Simulation summary

At the r2SCAN+rVV10//rev-vdW-DF2 level, P adatom overlayer on Si-terminated MoSi2(112) (tetragonal phase) (supercell area of 1.24 nm²) (remark: not checked against measurements) shows an adsorbate formation energy averaged over the layer, 0.8 nm⁻², with chemical potentials set by PH3(g) and H2(g) of -1.16 eV, an adsorbate formation energy averaged over the layer, 2.4 nm⁻², with chemical potentials set by PH3(g) and H2(g) of -1.17 eV and an adsorbate formation energy averaged over the layer, 4.8 nm⁻², with chemical potentials set by PH3(g) and H2(g) of -0.89 eV.
At the r2SCAN+rVV10 on rescaled r2SCAN geometries level, N trapped at a vacancy of Ni in Ni3Si in Pm-3m (N next to 5 Ni) (remark: not checked against measurements) shows a vacancy trapping energy of interstitial nitrogen neglecting zero-point energy (positive when trapping is favorable) of 0.90 eV and a trapping energy of interstitial nitrogen at the vacancy (positive if trapping is favourable, including r2SCAN zero-point energy) of 0.91 eV.
According to harmonic transition-state theory on optB88-vdW//rev-vdW-DF2, the reaction Co(EtCp)* → Co(cyclo[C(CHCH3)CHCHCHCH])* + H* on Co(0001) (remark: the same calculation in rev-vdW-DF2 missed its lab check on barriers; the barrier may be too low, as DFT didn't follow the whole path) has a log10(k1/s⁻¹), forward step, T = 200 °C of 2.7, a log10(k1/s⁻¹), forward step, T = 300 °C of 4.4, a log10(k1/s⁻¹), forward step, T = 400 °C of 5.6 and a common logarithm of the rate constant of the back reaction in s⁻¹ per site, at 300 °C and unit coverages of 6.3.
At the r2SCAN+rVV10//rev-vdW-DF2 level, a layer of surface-bound methylcyclopentadienyl groups on (111)-oriented iridium (supercell area of 1.61 nm²) (remark: not checked against measurements) shows an adsorbate formation energy averaged over the layer, 0.6 nm⁻², with chemical potentials set by CH4(g) and H2(g) of 4.49 eV, an adsorbate formation energy averaged over the layer, 1.2 nm⁻², with chemical potentials set by CH4(g) and H2(g) of 4.60 eV, an adsorbate formation energy averaged over the layer, 1.9 nm⁻², with chemical potentials set by CH4(g) and H2(g) of 4.70 eV, an adsorbate formation energy averaged over the layer, 2.5 nm⁻², with chemical potentials set by CH4(g) and H2(g) of 4.79 eV and an adsorbate formation energy averaged over the layer, 3.1 nm⁻², with chemical potentials set by CH4(g) and H2(g) of 5.44 eV.
At the rev-vdW-DF2 level, an ordered monolayer of the phosphonic acid C12H27O3P (R-PO(OH)2 → RPO3* + H2, R = dodecyl) on bare Mo(110) surface (remark: not checked against measurements; a small difference, which magnifies errors) shows a ΔE per added molecule (3.58 → 4.09 molecules/nm², ΔE < 0 favorable) of -3.3 eV and a ΔE per added molecule (4.09 → 4.77 molecules/nm², ΔE < 0 favorable) of -3.9 eV.
According to r2SCAN+rVV10, the etch step (*O)2SiF2 + CHF3(g) → (*O)SiF3 + *OCHF2 (CHF3 breaking the Si-O back bond) on α-quartz SiO2(0001) with 9.7 F per nm² (1.44 nm² cell) (remark: so low a frequency is only rough) has a lower bound on the magnitude of the TS imaginary frequency of 141 cm^-1.
At the harmonic transition-state theory on optB88-vdW//rev-vdW-DF2 level, the reaction HCN* → CN* + H* on Al-terminated RuAl(100) (remark: the same calculation in rev-vdW-DF2 missed its lab check on barriers; the saddle has no imaginary mode on a rigid slab) shows a log10(k1/s⁻¹), forward step, T = 200 °C of 4.6, a log10(k1/s⁻¹), forward step, T = 300 °C of 6.2, a log10(k1/s⁻¹), forward step, T = 400 °C of 7.4, a common logarithm of the rate constant of the back reaction in s⁻¹ per site, at 300 °C and unit coverages of 3.0 and a log10 of the fraction of gas-phase collisions with the surface that lead to reaction at 300 °C of 0.0.
At the PBEsol on r2SCAN geometries level, the recoil ejection of CH from the surface of 4H-SiC(000-1), with one H on each top C atom (outward momentum normal to the surface imparted to the entire CH moiety, attached via 3 C–Si bonds with its C lying 1.10 Å beneath the topmost atom, 0.98 nm² simulation cell, 0 K) (remark: not checked against measurements) shows an unrelaxed removal energy of neutral CH (all atoms fixed) of 10.60 eV.
At the RPBE//rev-vdW-DF2 level, scission of surface-bound Rh(PF3)2 into surface-bound Rh(PF3) and PF3 on the Al/Rh termination of RhAl(110) (remark: an earlier saddle may be higher) shows an Ea from the adsorbed reactant of 0.83 eV.
At the r2SCAN ΔSCF level, a Zn atom (neighbours O at 1.92, 1.97, 2.03 and 2.44 Å; nearest metal Zn at 2.84 Å; 3.95 Å from the defect) at an O vacancy (charge +2; the missing O was bonded to 3 In and 1 Ga; nearest metals Ga at 1.6 Å, In at 2.1 Å, In at 2.5 Å, In at 2.8 Å and In at 3.3 Å) in amorphous In-Ga-Zn oxide (In:Ga:Zn = 4:1:1) (remark: not checked against measurements; a learned potential made the glass; without the cell's charged background, about 0.2 eV higher per unit of positive charge) shows a ΔEB(Zn 2p) with respect to the pristine-film Zn average of 0.26 eV.
According to LAK ΔSCF on r2SCAN geometries, an O atom (neighbours Zn at 1.96 Å (which has 4 O), In at 2.16 Å (5 O), In at 2.31 Å (5 O), In at 2.38 Å (6 O); 2.37 Å from the defect) at an O vacancy (charge +2; the missing O was bonded to 4 In; nearest metals In at 2.0 Å, In at 2.1 Å, In at 2.3 Å, In at 2.6 Å and In at 3.4 Å) in amorphous In-Zn-O with In:Zn = 2:1 (remark: not checked against measurements; a learned potential made the glass; without the cell's charged background, about 0.2 eV higher per unit of positive charge) has a ΔEB(O 1s) with respect to the pristine-film O average of 0.05 eV.
At the r2SCAN+rVV10 with HSE06 band edges level, the Mn interstitial (Mn_i) in tungstenite (WS2) in P6_3/mmc (chemical potentials referenced to the elemental phases) (remark: a lower state may be missing; not checked against measurements) shows a midgap formation energy of 1.48 eV and a preferred defect charge q with the electron chemical potential at mid-gap of 2 e.
At the HSE06 hybrid DFT level, V_O in a-In-Zn-O (In:Zn = 1:3) (structure 7, 153 atoms per cell, EF = EC, μ = ½E(O2)) (remark: a learned potential made the glass; not checked against measurements) shows a formation energy at the most stable site in charge state +2 of 1.12 eV and a formation energy at the most stable site in charge state 0 of 1.84 eV.
According to rev-vdW-DF2, single Pb atom on freestanding 1H-TaS2 monolayer with an S divacancy formed by removing the top and bottom S atoms of one column (remark: the same calculation in r2SCAN+rVV10 missed its lab check; a lower state that displaces an atom of the sheet isn't counted) has a −ΔE_ads at the most stable site, relative to the free atom of 3.96 eV, a ΔE at the most stable site vs. bulk Pb of -0.81 eV and an energy change from an adatom on the pristine sheet to the most stable site of -0.17 eV.
According to scalar-relativistic ωB97M-V, an isolated pair of neutral As and I atoms (lowest electronic state found, spin-unrestricted) (remark: unlike r2SCAN's) has a number of excess majority-spin electrons at a distance of 0.35 Å of 2, a number of excess majority-spin electrons at a distance of 0.4 Å of 2 and a number of excess majority-spin electrons at a distance of 0.6 Å of 2.
According to ωB97M-V//ωB97X-D3(BJ), the gas-phase dissociative electron attachment e⁻ + Rh(hfac)(cod) → Rh(cod)⁻ + hfac (cod: 1,5-cyclooctadiene, hfac: hexafluoroacetylacetonato) (remark: not checked against measurements; a ground state's spin is unsure) has a thermodynamic threshold energy at 0 K of 4.68 eV.
At the r2SCAN+rVV10//rev-vdW-DF2 level, the reaction Ru(Me-amd)* + H* → Ru* + HMe-amd* on Ru(0001) (HMe-amd: N,N'-dimethylacetamidine, Me-amd: N,N'-dimethylacetamidinate) (remark: this method puts whole depositions too far uphill) shows a reaction energy E_rxn, non-interacting separate adsorbates of 0.19 eV.
According to PBEsol ΔSCF on r2SCAN+rVV10 geometries, a C atom (bonded to 2 H and 2 C; C-C 1.52 to 1.53 Å) of intact adsorbed butanal on a-Al2O3 (7.2 OH/nm²) (adsorbate coverage of 0.90 per nm²) (remark: not checked against measurements; one small patch, and a learned potential made the glass; the surface is metastable, as it has a lower form) has a core-level C 1s binding-energy shift (relative to C bonded to 2 H and 2 C in gaseous butanal, 1.52 and 1.52 Å from its heavy neighbours) of 0.15 eV.
At the HSE06 (partly with r2SCAN force constants) + T-matrix and Boltzmann transport level, a Zn substitutional (Zn_C) in diamond (C) (defect charge -2, concentration 1e20 cm⁻³, carrier-phonon scattering not included) (remark: the same calculation in r2SCAN missed its lab check on dopants that give free carriers; from a small supercell, whose images affect the defect strongly) shows a mean phonon-defect scattering rate at 4 THz (force-constant perturbation only) of 0.14 ns⁻¹, a mean phonon-defect scattering rate at 6 THz (force-constant perturbation only) of 0.76 ns⁻¹, a mean phonon-defect scattering rate at 8 THz (force-constant perturbation only) of 2.7 ns⁻¹, a mean phonon-defect scattering rate at 12 THz (force-constant perturbation only) of 25 ns⁻¹, a mean phonon-defect scattering rate at 16 THz (force-constant perturbation only) of 190 ns⁻¹ and a mean phonon-defect scattering rate at 24 THz (force-constant perturbation only) of 98 ns⁻¹.
According to ωB97X-D3(BJ), the gas-phase protolysis ScBr3 + CH3OH → Sc(CH3O)Br2 + HBr has a distance between the newly bonded Sc and O atoms in the first product of 1.81 Å, a MBO(Sc–O) for the new bond in the first product of 1.05, a Hirshfeld charge q(Sc) in the first product of 0.68 e, an interatomic distance R(H-Br) of the newly created bond in the second product of 1.42 Å and a Mayer bond order of the new H-Br bond in the second product of 0.99.
At the ωB97M-V//ωB97X-D3(BJ) level, gaseous Nb(OEt)5 (name: pentaethoxoniobium) shows a Nb 4d character of the excess-electron orbital in the relaxed anion of 78 %, an O 2p character of the excess-electron orbital in the relaxed anion of 12 %, a proportion of the added electron's orbital lying outside the occupied shells of the free atoms at the optimized anion geometry of 5 % and an RMS radius of the excess-electron orbital in the relaxed anion of 1.4 Å.
At the r2SCAN meta-GGA level, an O atom (bonded to 4 In; 3.08 Å from the defect) at an O vacancy holding one H (charge -1; as H on metal; the missing O was bonded to 3 In; nearest metals In at 1.8 Å, In at 2.0 Å, In at 2.5 Å, Zn at 2.6 Å and In at 3.6 Å) in a-In–Ga–Zn–O with cation ratio In:Ga:Zn = 3:1:1 (remark: not checked against measurements; a learned potential made the glass; metals trap two of the electrons, and in HSE06 such forms are almost never as stable as charge +1; without the cell's charged background, about 0.2 eV higher per unit of positive charge; with the core hole its sign may differ) shows an O 1s binding energy shift without final-state effects, relative to the O average in the defect-free film of 0.12 eV and an initial-state oxygen 1s core-electron binding energy minus that of the same atom without the defect of -0.12 eV.
At the ωB97M-V/C-PCM//B3LYP-D4 level, the reaction Si(SiH3)3-SiH3 + H2O (Si-Si cleavage, aqueous, Si cluster model) (in neat water with 3 additional explicit waters, direct route without adduct formation) (remark: this method missed its lab check; the change with temperature is unreliable) shows a per-bond log10 TST rate (rate in s⁻¹) in water alone at T = 80 °C of -13.2 and a per-bond log10 TST rate (rate in s⁻¹) in water alone at T = 160 °C of -9.7.
At the B2GP-PLYP-D3(BJ)//ωB97X-D3(BJ) level, the gas-phase dissociative electron attachment e⁻ + ZrCl(OMe) → Zr(OMe) + Cl⁻ (remark: not checked against measurements; a ground state's spin is unsure; spin-contaminated) shows a thermodynamic threshold energy at 0 K of 1.68 eV.